Simulation summary

r2SCAN run on Br6K2LaRb [R3, No. 146], -0.5% biaxial strain parallel to (0001) finished: minimum optical phonon frequency ω_min at the Γ point (imaginary modes negative) = 34.82 cm⁻¹, orientationally averaged electronic relative permittivity εr,∞ = 2.551, long-wavelength refractive index n∞ averaged over polarisation directions = 1.597, refractive index difference ne − no = -0.001
PBEsol run on CuBS2 [I-42d], +0.5% uniaxial strain along [110] finished: minimum optical phonon frequency ω_min at the Γ point (imaginary modes negative) = 102.0 cm⁻¹, orientationally averaged electronic relative permittivity εr,∞ = 8.655, long-wavelength refractive index n∞ averaged over polarisation directions = 2.942
PET-MAD-S 1.6 (machine-learned potential) run on AgAu5Fr2S4 [P-1, No. 2] (remark: doubtful: it relaxed to a cell whose proportions differ from the given one's by over 8%) finished: heat of formation = -0.56 eV per atom
r2SCAN run on AuMoTi2 [P4/mmm, No. 123] finished: heat of formation = -0.38 eV per atom
PET-MAD-S 1.6+D3(BJ) (machine-learned potential) run on K2CdThTe4 [P2/m] finished: heat of formation = -1.22 eV per atom
vdW-DF run on AsB3PSb [Imm2, No. 44] finished: me* = 0.40 m_e
DD-RSH-CAM run on AuBrCs2 [P4/mmm, No. 123], lattice parameters set to Cs2AuCl values finished: calculated min. direct gap = 3.775 eV
PBEsol run on Ta2HfC2Si [I4mm] (remark: without LO-TO splitting) finished: ω_max(Γ) = 646 cm⁻¹
LDA run on GaIn3S2SeTe [Pm, No. 6] (remark: doubtful: it relaxed to a cell whose proportions differ from the given one's by over 8%) finished: directional harmonic mean hole mass ⟨1/mh*⟩⁻¹ = 0.456 m_e, E_mix (ref. In3GaTeS3 and In3GaTeSe3, both Pm) = -4.630 meV atom⁻¹
OFR2 run on Ca2SSe4Zn3 [R3m, No. 160] finished: directional harmonic mean hole mass ⟨1/mh*⟩⁻¹ = 0.480 m_e
HSE06 run on TaWNb2P4 [Fmm2], on the lattice of TaWMo2P4 finished: density of states N(E) averaged over approximately EF ± 0.2 eV = 0.237 states/eV per atom
AM05 run on I4K2Pb [C2/m, No. 12] finished: ω_max(Γ) of the simulation cell = 111.2 cm⁻¹
PBEsol run on Cl6KLiPd [P312, No. 149] (remark: without LO-TO splitting) finished: ω_max(Γ) = 350 cm⁻¹
PBEsol+DMFT run on GeNiZr half-Heusler finished: largest screened d-shell local moment in the paramagnetic phase = 0.024 μ_B, largest instantaneous d-shell magnetic moment = 1.015 μ_B
r2SCAN+rVV10 run on GeSb2Sc2Te7 [P-3m1, No. 164], biaxially strained by +2% in the (0001) plane, cell otherwise fixed (remark: without LO-TO splitting) finished: ω_max(Γ) = 229 cm⁻¹
SCAN run on Al2Co3Ge [P4/mmm, No. 123] (remark: doubtful: it includes the strain energy of another functional's geometry) finished: heat of formation = -0.48 eV per atom
SevenNet-0 (machine-learned potential) run on Nb2Mo2CN3 [P2/m] (remark: without LO-TO splitting) finished: ω_max(Γ) = 551 cm⁻¹
r2SCAN run on CaHe2TiF6 [Fm-3m] (remark: doubtful) finished: me* = 4.85 m_e
MACE-MPA-0 (machine-learned potential) run on Ga2Ir2Sc [I4/mmm, No. 139] finished: V/N = 17.3 Å3/atom
PBEsol run on half-Heusler BiLuNi finished: longitudinal wave velocity of the polycrystalline aggregate = 3.814 km/s, polycrystalline shear wave velocity = 2.197 km/s, elastic Debye temperature θD = 263.5 K
PBEsol run on SnHg2MgTe4 [I-4] finished: directional harmonic mean hole mass ⟨1/mh*⟩⁻¹ = 0.764 m_e
r2SCAN run on BaCuF3 [Pm-3m, No. 221] finished: V/N = 14.9 Å3/atom
PET-OMAD-S (machine-learned potential) run on Be2Se3TeZn2 [R3m, No. 160] finished: C44 = 28.66 GPa, Hill-averaged Poisson ratio = 0.287, longitudinal wave velocity of the polycrystalline aggregate = 4.543 km/s, polycrystalline shear wave velocity = 2.483 km/s, elastic Debye temperature θD = 299.2 K
HSE06 run on AgTi [Pmma, No. 51] finished: total magnetic moment per atom = 0.75 μB per atom